We ran r²SCAN+rVV10 on Ti2PdNiZn2In2 (space group P-4m2) and found that its electronic DOS in a window of about ±0.2 eV centered on the Fermi energy is 0.477 states/eV per atom. When tetragonal LuRuZn2 (space group I4/mmm, #139) is calculated with DFT (PBEsol) (remark: without LO-TO splitting), the highest optical phonon frequency at Γ is 208 1/cm. When rhombohedral SbN9 (space group R-3, #148) (at a pressure of 2 GPa) is calculated with r²SCAN+D3(BJ), the a is 7.033 angstrom, the c-axis lattice parameter is 18.37 angstrom, the ρ is 3.138 g/cm3, the average nearest-neighbour interatomic distance is 1.261 angstrom, the shortest Sb–X distance (X in the first shell) is 2.163 angstrom and the longest center-to-vertex distance in the Sb coordination polyhedron is 2.163 angstrom. When MgBe3Se3Te (space group Pmm2) is calculated with DFT-LDA, the formation enthalpy is -0.75 eV/atom. When rhombohedral Zr2Pt3In2 (space group R-3m, #166) is calculated with DFT (PBEsol), the volume is 19.7 Å^3/atom. When tetragonal LaSc2Cu (space group P4mm, #99) is calculated with DFT (r2SCAN), the ρ is 4.984 g/cm3, the average nearest-neighbour interatomic distance is 2.990 angstrom, the a is 3.427 angstrom, the c-axis lattice parameter is 8.292 angstrom and the average first-shell bond length around the Sc site is 3.267 angstrom. When Zr2VC3 (space group I4/mmm) is calculated with HISS, the electronic DOS in a window of about ±0.2 eV centered on the Fermi energy is 0.262 states/eV per atom. When trigonal Ta5WCN5 (space group P3m1, #156) is calculated with SevenNet-0 (machine-learned potential), the lowest zone-center optical phonon frequency (negative if imaginary) is 44.08 1/cm. When tetragonal BaPt2Zn2 (space group I4/mmm, #139) is calculated with hybrid DFT (HSE06), the volume is 21.2 Å^3/atom. When tetragonal Ba3Sc2S6 (space group I4/mmm, #139) is calculated with DFT (PBEsol), the bulk modulus B is 53 GPa. When tetragonal Ag3InAl2Se6 (space group I-4, #82) is calculated with DFT-LDA (remark: doubtful: it includes the strain energy of another functional's geometry), the formation enthalpy is -0.48 eV/atom. When tetragonal ordered AlP0.75As0.25 (space group P-4m2, #115) (biaxially strained by +2% in the (001) plane, cell otherwise fixed) is calculated with GFN1-xTB (tight binding), the lowest zone-center optical phonon frequency (negative if imaginary) is 80.40 1/cm.